{"compound": "O vacancy with added N near the amorphous Al2O3/amorphous InGa3Zn2O8 interface", "system": "1.1 Å into the amorphous InGa3Zn2O8 from interface 1", "method": "TASK", "remark": "one site in one model; a metastable level in HSE06; the glass itself may hold the carrier; the same calculation in HSE06 missed its lab check", "(0/-1) charge transition level above the VBM of amorphous InGa3Zn2O8 [eV]": 0.56}